First-principles data

S-site-doped 2H-WS$_2$ (P63/mmc) with an atomic ratio N/(S + N) of 1% (3.7×10²⁰ cm⁻³), bulk layered crystal, periodic array of neutral dopants, at the undoped r2SCAN+rVV10 lattice, no spin-orbit coupling
functional: TASK on r2SCAN+rVV10 geometries
remark: the same calculation in HSE06 missed its lab check
rigid-band optical mass of the undoped host at the same hole density: 0.686 m_e
unscreened plasma frequency ħω_p (rigid-band model of the undoped host, same hole density): 0.860 eV

Si$_2$Cl$_6$* → SiCl$_2$SiCl$_3$* + Cl* on Co/Si-terminated CoSi(100) with 1.3 iPr-amd per nm², 1.56 nm² cell, iPr-amd: N,N'-diisopropylacetamidinate
functional: r2SCAN+rVV10//rev-vdW-DF2
remark: the same calculation in rev-vdW-DF2 missed its lab check on clean surfaces' barriers; the slab's lower magnetic state isn't used
E$_a$ from the adsorbed reactant: 0.13 eV
transition-state energy referenced to the vapour-phase reactant: -1.39 eV

h-BN (P63/mmc), Al on B's site next to N on B's site, at the measured lattice, charge -1, spin 1/2, about C1 symmetry, nucleus: N with 3 B at 1.43 to 1.48 Å, 1.48 Å from the atom with the most spin, the higher in isotropic coupling's size of 2 such
functional: HSE06 hybrid DFT
remark: this charge is never the stable one; a lower, rearranged state exists
¹⁴N isotropic hyperfine coupling constant: 10.2 MHz
¹⁴N anisotropic hyperfine constant b (A∥ = a + 2b): 2.23 MHz
¹⁴N NQCC: -0.54 MHz
EFG asymmetry parameter η: 0.73
spin density integrated over the atom's Voronoi cell: 0.046 electrons
s-orbital spin population in the atom's PAW sphere: 0.003 electrons

ferroelectric orthorhombic hafnia, N$_\text{O}$-N$_\text{O}$ associate, charge +1, at a 3-fold site of O, C1 symmetry, local vibrational mode: the only one, mainly a stretch of N-N
functional: PBEsol at r2SCAN's lattice
remark: its lab check passed, but had no case like this
ω$_{harm}$: 1110 cm-1

interstitial K in amorphous Ta$_3$N$_5$, charge +1, mean over cells
functional: RPA on r2SCAN's orbitals
remark: not checked against measurements; a learned potential made the glass; a lower path may be missing; the glass settles at the lowest site, which raises the barrier; from 1 of 2 cells
E$_m$ − E$_m$(r2SCAN) for migration 10 Å from the lowest site: -0.02 eV

amorphous gallium zinc oxide with an atomic Ga:Zn ratio of 1:1, Ga atom (with a share of the trapped electrons; neighbours O at 1.82, 1.87 and 1.99 Å; nearest metal Zn at 2.62 Å; 1.5 Å from the defect) at an O vacancy with one H 2.2 Å away (charge -1; as H on metal; the missing O was bonded to 1 Ga and 3 Zn; the metals nearest to the vacant site are Ga at 1.5 Å, Zn at 1.7 Å, Zn at 1.8 Å, Zn at 2.0 Å and Ga at 3.3 Å)
functional: r2SCAN meta-GGA
remark: such values missed their lab check; a learned potential made the glass; metals trap two of the electrons
⁷¹Ga quadrupole coupling constant (C_Q): 25.8 MHz
EFG asymmetry parameter η: 0.29

amorphous In-Ga oxide (In:Ga = 1:2), O atom (bonded to 2 In and 1 Ga; 3.43 Å from the defect) at an O vacancy holding one H (charge -1; as H on metal; the missing O was bonded to 2 In and 2 Ga; nearest metals In at 1.8 Å, Ga at 2.0 Å, In at 2.1 Å, Ga at 2.5 Å and Ga at 3.7 Å)
functional: r2SCAN meta-GGA
remark: such values missed their lab check; a learned potential made the glass; metals trap two of the electrons, and in HSE06 such forms are almost never as stable as charge +1
¹⁷O quadrupole coupling constant (C_Q): 6.15 MHz
EFG asymmetry parameter η: 0.23

4H-SiC (P63mc), Ga on Si's site next to interstitial O, in its lowest form at each charge
functional: HSE06 hybrid DFT
remark: the pair may not be bound; not checked against measurements
acceptor ionization energy (0/-): 1.54 eV
pressure coefficient of ε(0/-1) − E$_V$: 1 meV/GPa
linear pressure coefficient of E$_{CBM}$ − ε(0/-1): 2 meV/GPa